Simulation summary

hexagonal titanium selenide TiSe2 (P6_3mc, no. 186), under biaxial strain of -0.8% in the (0001) plane / N12 / density of states N(E) averaged over approximately E_F ± 0.2 eV 0.349 states/eV per atom
hexagonal intermetallic NbAlCo (P6_3/mmc, no. 194), fixed NbRuCo cell / r²SCAN+rVV10 / magnetic moment 0.00 Bohr magnetons per atom
monoclinic intermetallic Cu8Al (C2/m, no. 12) / EAM (force field) (remark: without LO-TO splitting) / ω_max(Γ) 280 cm-1
C20H10N2 (P-1) / PET-OMAD-S+D3(BJ) (machine-learned potential) (remark: without LO-TO splitting) / ω_max(Γ) 3121 cm-1
D022 InPd3, uniaxial strain ε = +3% along [100] / AM05 / density of states N(E) averaged over approximately E_F ± 0.2 eV 0.388 states/eV per atom / Fermi velocity averaged over the Fermi surface 6.639 10⁵ m/s
triclinic C6H11NO2 (P-1, no. 2) / rVV10 (remark: doubtful: the cell isn't fully relaxed) / orientationally averaged effective hole mass (harmonic average) 7.451 m0
monoclinic hafnium tantalum niobium sulfide HfTaNb2S8 (C2/m, no. 12) / r²SCAN+D3(BJ) / shortest S–X distance (X in the first shell) 2.422 Å / d_max from S to its first coordination shell 2.548 Å
rhombohedral sodium lithium copper carbide Na2LiCu3C6 (R32, no. 155) / r2SCAN meta-GGA / a 7.195 Å / lattice constant c 14.70 Å / ρ 2.385 g/cm^3 / average nearest-neighbor distance 1.702 Å
InGa2Al2P5 (I-4m2) / HSE06 hybrid DFT / calculated min. direct gap 2.082 eV
orthorhombic TiSSe (I2_12_12_1, no. 24) / r2SCAN meta-GGA / orientationally averaged effective hole mass (harmonic average) 0.998 m0
WMo2CrC4 (Cm) / r2SCAN meta-GGA / density of states N(E) averaged over approximately E_F ± 0.4 eV 0.242 states/eV per atom / relative energy E_rel (reference: Amm2 ordering) -2.095 meV per atom
monoclinic lead mercury telluride PbHg3Te4 (Cm, no. 8) / r2SCAN meta-GGA / atomic volume 38.6 Å^3/atom